| Formula | Symmetry | System | Functional | Remark | Result |
|---|---|---|---|---|---|
| MgGeP2 | I-42d | Rh substituting for Ge, 1 in 8 | HSE12 | - | calculated occupied-unoccupied gap 0.000 eV; total magnetization of the cell 1 μ_B; highest spin magnetic moment among all atomic sites 0.401 μ_B |
| In4GaPSb4 | Cm | neutral Sb vacancy (site 4 of 4), 30-atom cell | DFT (PBEsol) | - | calculated occupied-unoccupied gap 0.000 eV |
| β-BaV₂P₄O₁₄ | - | Cd_V center, 1 in every 4 substituted | HSE12s | - | calculated occupied-unoccupied gap 1.913 eV; total magnetization of the cell 5 μ_B; highest spin magnetic moment among all atomic sites 1.646 μ_B |
| monoclinic Ge₅S₂SeTe₂ | Cm, no. 8 | P_S center (site 1 of 2), x_P = 25% | DFT (PBEsol) | - | calculated occupied-unoccupied gap 0.000 eV |
| alpha-arsenic(III) telluride | C2/m, no. 12 | substitutional vanadium on the tellurium site (site 1 of 3), x_V = 16.7% | rVV10 | doubtful: the moment doesn't fit the electron count, so bands are partly filled on this k-mesh | calculated occupied-unoccupied gap 0.000 eV |
| CsIn3 | F222 | neutral In vacancy (6-fold site), 24-atom cell | hybrid DFT (HSE06) | doubtful: a label or description may not fit the structure that was computed | calculated occupied-unoccupied gap 0.000 eV |
| cubic Hf₃Au₂Al | Fd3̄m, no. 227 | Au_Al⁰ center, 24-atom host supercell | hybrid DFT (HSE06) | - | calculated occupied-unoccupied gap 0.000 eV |
| orthorhombic ZrI₂Cl | Amm2, no. 38 | - | HSE06+D3(BJ) | - | calculated occupied-unoccupied gap 0.968 eV |
| monoclinic CaV₂O₆ (calcium metavanadate) | C2/m, no. 12 | Cd_V center, 1 in every 6 substituted | hybrid DFT (HSE06) | - | calculated occupied-unoccupied gap 0.606 eV; total magnetization of the cell 3 μ_B; highest spin magnetic moment among all atomic sites 1.112 μ_B |
| tetragonal InGa₃P₂Sb₂ | P4̄m2, no. 115 | V_P⁰ center, 32-atom host supercell | DFT (r2SCAN) | - | calculated occupied-unoccupied gap 0.000 eV |
| epsilon-indium(II) selenide | - | Re_In center (site 1 of 2), x_Re = 6.25% | rVV10 | doubtful: the moment doesn't fit the electron count, so bands are partly filled on this k-mesh | calculated occupied-unoccupied gap 0.000 eV |
| triclinic Mg₂Pb₅Se₇ | P1̄, no. 2 | Mgᵢ⁰ center, 28-atom host supercell | HISS+SOC | - | calculated occupied-unoccupied gap 0.000 eV |
| orthorhombic CsKSb₃ | Fmmm, no. 69 | V_K⁰ center, 30-atom host supercell | DFT (r2SCAN) | - | calculated occupied-unoccupied gap 0.000 eV |
| hexagonal Ca₂Mg₂CuP₃ | P6₃/mmc, no. 194 | V_Ca⁰ center, 48-atom host supercell | RS-DDH | doubtful: the k-mesh, or the interpolation on it, may be too coarse | calculated occupied-unoccupied gap 0.000 eV; total magnetization of the cell 0.000 μ_B; highest spin magnetic moment among all atomic sites 0.000 μ_B |
| SnCa2O4 | Pbam, No. 55 | rhenium-for-tin substitution, substituted fraction x = 1/4 | DD-RSH-CAM | - | calculated occupied-unoccupied gap 3.880 eV; total magnetization of the cell 3 μ_B; highest spin magnetic moment among all atomic sites 1.888 μ_B |
| monoclinic NaHClBr | Cm, no. 8 | S_Br center, 1 in every 9 substituted | RS-DDH | - | calculated occupied-unoccupied gap 4.195 eV; total magnetization of the cell 1 μ_B; highest spin magnetic moment among all atomic sites 0.524 μ_B |